DFT results

When Ge$_3$SSe$_2$ in P-3m1, No. 164 is calculated with MACE-MPA-0 (machine-learned potential), the softest optical mode frequency at q = 0 (negative if unstable) is -55.09 cm^-1.
When Au3Bi in Fm-3m is calculated with PBEsol+SOC, the softest optical mode frequency at q = 0 (negative if unstable) is 55.85 cm^-1.
When KO$_3$Br in R3m, No. 160 (strained +4.5% in shear between [0001] and [11-20]) is calculated with DFT-PBEsol, the softest optical mode frequency at q = 0 (negative if unstable) is 95.32 cm^-1, the ⟨ε$_∞$⟩ is 3.060 and the directionally averaged long-wavelength refractive index is 1.749. When unstrained KO3Br (trigonal, R3m) is measured, the refractive index is 1.599 (at 589 nm, along c).
When ordered Mg$_{1.5}$Cd$_{1.5}$Sb$_2$ in P-42m, No. 111 is calculated with PET-OMat-S (machine-learned potential), the softest optical mode frequency at q = 0 (negative if unstable) is -31.63 cm^-1.
We ran DFT-PBEsol on ScZnAlO$_4$ in R3m, No. 160 (-2% (0001) biaxial strain) and found that its softest optical mode frequency at q = 0 (negative if unstable) is 104.3 cm^-1.
When GeSi2 in P3m1 (-3% uniaxial strain along [0001]) is calculated with DFT-PBEsol, the softest optical mode frequency at q = 0 (negative if unstable) is 65.93 cm^-1.
We ran PET-OMAD-S+D3(BJ) (machine-learned potential) on SnHfS$_4$ in P-3m1, No. 164 and found that its softest optical mode frequency at q = 0 (negative if unstable) is 33.90 cm^-1.
We ran PET-MAD-S 1.6+D3(BJ) (machine-learned potential) on ordered InP$_{0.8}$Sb$_{0.1}$As$_{0.1}$ in Pm, No. 6 and found that its softest optical mode frequency at q = 0 (negative if unstable) is 31.60 cm^-1.
We ran SevenNet-l3i5 (machine-learned potential) on IrCoNiSi$_6$ in I4mm, No. 107 and found that its softest optical mode frequency at q = 0 (negative if unstable) is 90.85 cm^-1.
We ran SevenNet-0 (machine-learned potential) on ordered Ga$_{0.2}$In$_{0.8}$P$_{0.8}$As$_{0.2}$ in R3m, No. 160 and found that its softest optical mode frequency at q = 0 (negative if unstable) is 31.38 cm^-1.
When Ga$_6$As$_5$Sb in Cm, No. 8 is calculated with GFN1-xTB (tight binding), the softest optical mode frequency at q = 0 (negative if unstable) is 26.88 cm^-1.
We ran PBE+rVV10L on LiPd2As in Fm-3m and found that its softest optical mode frequency at q = 0 (negative if unstable) is 106.2 cm^-1.
When HfSnO$_4$ in Cmmm, No. 65 is calculated with DFT-PBEsol, the softest optical mode frequency at q = 0 (negative if unstable) is 119.2 cm^-1 and the ⟨ε$_∞$⟩ is 4.523.
When ThPt$_5$ in P6/mmm, No. 191 is calculated with DFT-PBEsol, the softest optical mode frequency at q = 0 (negative if unstable) is -27.58 cm^-1.
We ran DFT-PBE on Pt$_5$InSi in P4/mmm, No. 123 and found that its softest optical mode frequency at q = 0 (negative if unstable) is 60.58 cm^-1.
When ordered Mg$_{0.5}$Hg$_{0.5}$S in R3m, No. 160 is calculated with DFT-r2SCAN, the softest optical mode frequency at q = 0 (negative if unstable) is 43.99 cm^-1.